| formula | symmetry | system | method | computed smallest direct gap [eV] | measured |
|---|---|---|---|---|---|
| orthorhombic B3NP2 | Imm2, No. 44 | uniaxial [010] strain of +1.5% | GGA-PBEsol | 0.799 | - |
| wurtzite beryllia | P63mc, No. 186 | +4.5% shear deformation between [1-100] and [11-20] | r2SCAN+D3(BJ)-ATM | 8.503 | unstrained BeO (P63mc): band gap = 10.6 eV |